Simulation summary

r2SCAN+D3(BJ)-ATM predicts that neutral interstitial H (H_i) in orthorhombic Ca3GeO (Imma) (30-atom simulation cell) (remark: doubtful) has a net spin moment of the cell of 0.259 μB and a largest spin moment on one atom of 0.030 μB.

PBE+D3(BJ) predicts that Ga-site Hg (Hg_Ga) (site 2 of 4) in trigonal ordered GaSe0.75S0.25 (P3m1) (1 out of 16) (remark: doubtful: the moment doesn't fit the electron count, so bands are partly filled on this k-mesh) has a net spin moment of the cell of 0.554 μB and a largest spin moment on one atom of 0.028 μB.

r2SCAN predicts that Ta substituting for Zr in Ba2ZrTiO6 (Fm-3m) (1 in 4) (remark: doubtful) has a net spin moment of the cell of 0.332 μB and a largest spin moment on one atom of 0.121 μB.

BLYP+D3(BJ) predicts that a neutral vacancy on the Sb sublattice (V_Sb) in monoclinic AsS3Sb (C2/m) (30-atom simulation cell) (remark: doubtful) has a net spin moment of the cell of 0.361 μB and a largest spin moment on one atom of 0.044 μB.

PBEsol gives Ag-site Pb (Pb_Ag) in orthorhombic silver gold fluoride AgAuF4 (Fmmm) (1 out of 4) (remark: doubtful: the moment doesn't fit the electron count, so bands are partly filled on this k-mesh) a net spin moment of the cell of 0.534 μB and a largest spin moment on one atom of 0.067 μB.

r2SCAN predicts that O-site N (N_O) (4-fold site) in monoclinic lanthanum oxide La2O3 (C2/m) (-2.4% biaxial strain in the (10-10) plane, 1/24 doping) has a net spin moment of the cell of 1 μB and a largest spin moment on one atom of 0.656 μB.

rev-vdW-DF2 gives Te-site As (As_Te) (site 2 of 3) in trigonal Cd5HgS3Te3 (P3m1) (1 out of 9) (remark: doubtful) a net spin moment of the cell of 0.302 μB and a largest spin moment on one atom of 0.054 μB.

PBE predicts that S substituting for N (site 4 of 4) in Si2GeN4 (P21/m) (1 in 16) has a net spin moment of the cell of 0.999 μB and a largest spin moment on one atom of 0.086 μB.

r2SCAN gives O-site N (N_O) in rutile HfO2 (N doping level: 25%) a net spin moment of the cell of 1 μB and a largest spin moment on one atom of 0.290 μB.

PBE predicts that In-site Pb (Pb_In) in hexagonal ordered InGa0.5Al0.5O3 (P-6m2) (1 out of 6) (remark: doubtful: the moment doesn't fit the electron count, so bands are partly filled on this k-mesh) has a net spin moment of the cell of 0.694 μB and a largest spin moment on one atom of 0.113 μB.

rev-vdW-DF2 predicts that a neutral vacancy on the Mo sublattice (V_Mo) in tetragonal ordered W0.5Mo0.5O3 (P4mm) (32-atom simulation cell) (remark: doubtful: the moment doesn't fit the electron count, so bands are partly filled on this k-mesh) has a net spin moment of the cell of 0.890 μB and a largest spin moment on one atom of 0.129 μB.

PBEsol gives a neutral vacancy on the Y sublattice (V_Y) in trigonal yttrium indium nitride YIn2N3 (P-3m1) (24-atom simulation cell) (remark: doubtful: the moment doesn't fit the electron count, so bands are partly filled on this k-mesh) a net spin moment of the cell of 2.82 μB and a largest spin moment on one atom of 0.261 μB.

PBE predicts that Mn-site Zn (Zn_Mn) in triclinic manganese aluminum oxide MnAlO3 (P-1) (1 out of 6) has a net spin moment of the cell of 3 μB and a largest spin moment on one atom of 3.122 μB.

LDA predicts that In-site Zn (Zn_In) in cubic ordered Mg0.5Cd0.5In2S4 (F-43m) (Zn doping level: 12.5%) (remark: doubtful: the moment doesn't fit the electron count, so bands are partly filled on this k-mesh) has a net spin moment of the cell of 0.813 μB and a largest spin moment on one atom of 0.058 μB.

PBE gives a neutral vacancy on the N sublattice (V_N) in zincblende NY (32-atom simulation cell) a net spin moment of the cell of 0.999 μB and a largest spin moment on one atom of 0.063 μB.

r2SCAN gives O-site N (N_O) in rhombohedral gallium aluminum oxide GaAlO3 (R-3) (N doping level: 16.7%) a net spin moment of the cell of 1 μB and a largest spin moment on one atom of 0.298 μB.